Simulation summary

β-Si3N4 (P63/m), interstitial Ta, charge +2, spin 3/2, about S6 symmetry, nucleus: Ta with 6 N at 2.37 Å, part of the defect and with the most spin
functional: PBEsol on HSE06 geometries
remark: transition-metal guests' couplings missed their lab check; much of the isotropic part may be the PAW potential's error; the PAW potential made test molecules' isotropic parts too large; the orbital term is left out, and may be large; the isotropic part lacks core polarization
isotropic part a_iso of the ¹⁸¹Ta hyperfine tensor: 418 MHz